DFT results

Crystal  Space group  System  Method  Remark  Result
hydroxylated rutile-phase SnO2(110) with 4.7 on-top OH and 4.7 bridging OH per square nanometre  -  C atom (in CH4InO; bonded to 3 H and In) of the adsorbed product of the step O-InMe2* + H2O → O-InMe(OH)* + CH4 (earlier: InMe3 binds at O-H and loses Me as CH4), at a coverage of 0.78/nm²  r²SCAN ΔSCF on r²SCAN+rVV10 geometries  its lab check passed, but had no case like this; the product may have lower forms  C 1s binding energy (referenced to the vacuum level of the adsorbate-free surface, calibrated to one measured line) 289.82 eV
uncovered (0001) face of ruthenium  -  band of the torsion of CH3 bonded to three Ru (one mode per cell) at the reacting site before the step Me* → CH2* + H* (earlier: Me is adsorbed alone), simulation cell of 1.0 nm²  DFT-PBEsol  such values missed their lab check in r2SCAN+rVV10  ω_harm 500 1/cm
hydroxylated monoclinic HfO2(-111), with 2.3 terminal OH and 2.3 bridging OH per nm²  -  reaction O-H* + ZrI4 → O-ZrI3* + HI (first ligand exchange), 1.31 nm² cell  RPBE//r²SCAN+rVV10  not checked against measurements  E_rxn at the preferred site among those considered (non-interacting reactants to non-interacting products) -0.20 eV
the gas-phase protolysis SnCl2 + CH3CH2OH → Sn(CH3CH2O)Cl + HCl  -  -  collision-limit rate theory on r²SCAN-D4//ωB97X-D3(BJ)  the same calculation in ωB97M-V missed its lab check on rates; no saddle was found, and the real rate may be far lower  log10 of an upper bound on the high-pressure-limit rate coefficient in cm³ molecule⁻¹ s⁻¹ at 100 °C -17.0; log10 of an upper bound on the high-pressure-limit rate coefficient in cm³ molecule⁻¹ s⁻¹ at 200 °C -15.6; log10 of an upper bound on the high-pressure-limit rate coefficient in cm³ molecule⁻¹ s⁻¹ at 300 °C -14.7; log10 of an upper bound on the high-pressure-limit rate coefficient in cm³ molecule⁻¹ s⁻¹ at 400 °C -14.0
amorphous oxide of In and Zn in the atomic ratio 1:2  -  O atom (neighbours Zn at 2.04 Å (which has 4 O), In at 2.12 Å (5 O), In at 2.16 Å (6 O), In at 2.25 Å (6 O)), non-defective cell, melt-quench realization 1, spectrum broadened by 1 eV, photon energies calibrated using the experimental ZnO peak  r²SCAN with a full core hole  such values missed their lab check; a learned potential made the glass  oxygen K-edge XAS onset (0.25 Mb cross-section threshold) 531.74 eV; intensity-weighted mean energy of the O K-edge absorption (528–548 eV) 538.19 eV; O K-edge NEXAFS peak position (1st of 2) 534.0 eV; O K-edge NEXAFS peak energy (2nd peak out of 2) 538.1 eV
amorphous SiBCN with 8 at.% H (Si28B24N54C8H10 model)  -  reaction B-C + HBr → B-Br + H-C of one molecule with one B-C bond, at one 1.57 Å bond picked as typical, with the attacked B bonded to 2 N and 1 C, and the leaving C to 2 B and 2 Si at angles of 108°, 113° and 114° to the bond, before the molecule comes  r²SCAN+rVV10  the glass is a bond-switching model  net Bader charge of the boron atom under attack 2.14 e; atoms-in-molecules (AIM) net charge of the leaving carbon -2.72 e
the gas-phase abstraction Ru(acac)2(CO)2 + OH → Ru(CH3C(O)CHC(CH2)O)(acac)(CO)2 + H2O  -  acac: acetylacetonate  ωB97X-D3(BJ)  -  entropy change from separated reactants to the transition state on the doublet potential energy surface at 298 K and 1 bar -151.6 J/(mol K); ZPE contribution to ΔH‡ relative to the separated reactants on the doublet surface -3.6 kJ mol⁻¹
a-InGaZnO (In:Ga:Zn = 2:1:3)  -  Zn atom (neighbours O at 1.94, 1.96, 2.01 and 2.10 Å; nearest metal Zn at 2.90 Å; 2.44 Å from the defect) at interstitial H (charge +1; as a hydroxyl; nearest metals Zn at 2.4 Å, Zn at 2.4 Å, In at 2.5 Å, In at 2.6 Å and In at 2.7 Å)  HSE06 ΔSCF on r²SCAN geometries  not checked against measurements; a learned potential made the glass; without the cell's charged background, about 0.2 eV higher per unit of positive charge  Zn 2p BE shift vs. mean Zn BE of the defect-free film 0.34 eV
(100)-oriented palladium with a clean surface  -  cell area 1.21 nm²  r²SCAN+rVV10  its electronic state is in doubt; r2SCAN+rVV10's magnetism here may be an artefact  work function Φ 5.14 eV
gaseous Mo((CH3)3CNH)I3  -  -  PW6B95-D3(BJ)//ωB97X-D3(BJ)  the singlet is spin-contaminated, so the true gap may be twice this  singlet–triplet gap (ES − ET) 28.1 kJ mol⁻¹
zincblende SiGe  F-43m  O-P pair (O_{i}–P_{Ge}), an ordered alloy, charge +1, Cs symmetry, local vibrational mode: the 3rd highest of 7, mainly a stretch of Si-P  DFT-r2SCAN  -  proportion of the vibrational mode's kinetic energy localised on the phosphorus of the defect 0.47; fraction of the mode's kinetic energy on a Si atom 2.29 Å from the defect's P atom 0.32; fraction of the mode's kinetic energy on a Si atom 1.60 Å from the defect's O atom 0.10; fraction of the mode's kinetic energy on a Si atom 2.37 Å from the defect's P atom (larger fraction of 2 such atoms) 0.03; lesser of the fractional contributions to the mode kinetic energy from the 2 Si neighbours 2.37 Å away from the P of the defect 0.03; tilt of the defect P atom's oscillation direction away from ⟨110⟩ 11 degrees
a-InGaZnO4 with 6.9 surface OH sites per nm²  -  loss peak (mostly the O-H stretch of OH bonded to two Zn) in the infrared difference spectrum (after less before, reacting groups only, field normal to the surface, 20 cm-1 line width) of the step O-H* + TiCl4 → O-TiCl3* + HCl, simulation cell of 1.2 nm²  r²SCAN+rVV10  not checked against measurements; one small patch, and a learned potential made the glass; the product may have lower forms  IR band strength lost per cell, taken as that of one line with the same peak amplitude 21 km/mol
H-covered Si(001)-2×1  -  reaction GeH3SiH3(g) + H* → GeH3* + SiH4(g) (exchange with a surface group; the molecule's Ge atom gives one of its own H atoms to the leaving group, and takes the surface's) at a surface Si atom, 2.36 nm² cell  r²SCAN+rVV10  not checked against measurements  E_ads before reaction (negative = bound) -0.36 eV; final-state energy with the by-product desorbed, referenced to the isolated reactants -0.29 eV; energy of the adsorbed products relative to the separated reactants, prior to desorption -0.44 eV; desorption energy E_des of the gaseous product 0.15 eV
hexagonal 2H-MoS2 (P63/mmc) with Mo sites 2% occupied by Zr (3.7×10²⁰ dopants/cm³)  -  non-SOC calculation, bulk layered phase, ordered array of charge-neutral dopants, undoped lattice constants from r2SCAN+rVV10  LAK on r²SCAN+rVV10 geometries  not checked against measurements; its carriers just fill a band of the ordered array, and might be free in a random alloy  theoretical change in the gap between the host-like VBM and CBM on doping -0.067 eV
clean GaAs(001)-c(4×4)β, strained by −3.0% in its plane  -  neutral Al atom on Ga's site, surface supercell of 1.20 nm²  r²SCAN+rVV10  -  average Al–host bond length for Al in the third atomic layer 2.46 angstrom; ⟨d(Al–host)⟩, layer 5 2.42 angstrom; mean length of the Al atom's bonds to the host (in the seventh atomic layer) 2.43 Å; mean nearest-neighbour Al–host distance in the ninth atomic layer 2.42 angstrom
near-interface interstitial H atom in the HfO2-on-GaAs(110) stack  -  0.0 Å into the GaAs from interface 2, the lower (110) face of GaAs against HfO2, bonded to 1 H at charge +1, bonded to 1 Hf at charge -1  DFT-HSE06  one site in one model; a metastable level; the defect moves or rebonds away from this site; this method missed its lab check; includes rebonding  trap energy ET − Ev in GaAs band-edge reference, vertical transition 0 → -1 1.80 eV; structural relaxation energy after vertical charging, q = 0 to q = -1 1.27 eV; ΔQ (0/-1) 13.8 amu^½ Å
zincblende zinc selenide  -  Mn interstitial  r²SCAN with HSE06 band edges  a lower state may be missing  zero-phonon line for hole capture in charge state +1 1.80 eV; Franck-Condon shift dFC for capture of a hole by a center of charge +1 0.91 eV; average phonon energy for hole capture in charge state +1 19 meV; lower-bound Huang-Rhys factor for capture of a hole by the defect with charge +1 46.8; classical hole capture barrier from the configuration coordinate diagram (initial charge +1) 0.21 eV; free-to-bound emission linewidth at 300 K (hole capture in charge state +1) 0.52 eV
amorphous In2O3  -  O atom (bonded to 4 In at 2.11 to 2.24 Å), non-defective cell, melt-quench realization 5  r²SCAN with semicore states  such values missed their lab check; a learned potential made the glass  oxygen-17 quadrupolar coupling C_Q -2.08 MHz
near-interface oxygen vacancy in a-HfO2/a-Al2O3  -  0.9 Å into the amorphous Al2O3 from interface 1, total charge +2, reaction: H in the O vacancy + H on a nearby anion → the vacancy + H2  HISS  one path at one site in one model; the vacancy has moved by the end; the reactants have a lower arrangement; not checked against measurements  reaction energy, ΔE -2.06 eV
O interstitial in 3:1:1 (In:Ga:Zn) amorphous In-Ga-Zn oxide  -  electron chemical potential at the CBM, ½O2 as the reservoir  DFT-r2SCAN  a learned potential made the glass; not checked against measurements, and a related check on crystals missed  formation energy standard deviation among defect sites, charge 0 0.24 eV
Zr_Cu in the outermost atomic layer of Cu(110)  -  -  RPBE on rescaled rev-vdW-DF2 geometries  the same calculation in rev-vdW-DF2 missed its lab check on pure metals  Zr-for-Cu substitution energy vs. solid zirconium and copper 0.52 eV; solute segregation energy (zero at the corresponding site 3.7 Å deep, negative where this site is more stable) 0.09 eV
bare Co(0001)  -  ordered monolayer of the thiol C11H22S (R-SH → RS* + ½ H2, R = undec-10-enyl)  rev-vdW-DF2  this kind of calculation missed its lab check  most stable coverage by energy per molecule (among 3.81, 4.76 and 5.44) 3.81 molecules/nm²
H2O on the methylcyclopentadienyl-modified Ir(211) slab (initial MeCp surface density 1.6 per nm²)  -  A = 1.82 nm²  r²SCAN+rVV10//rev-vdW-DF2  the same calculation in rev-vdW-DF2 missed its lab check on clean surfaces; the clean surface's cell may differ in width  coverage-induced change in adsorption energy from the clean surface (positive if weaker) 0.10 eV
OH⁻-mediated Si-Si bond rupture of SiH2(NH2)-SiH3 in aqueous solution, a cluster model of SRN (silicon-rich nitride)  -  with 3 extra explicit water molecules and 1 M etchant, via an associative route  LC-ωPBE-D3(BJ)/SMD//B3LYP-D4  this method missed its lab check  ΔG of the product complex vs. separated reactants (25 °C) -83.8 kJ mol⁻¹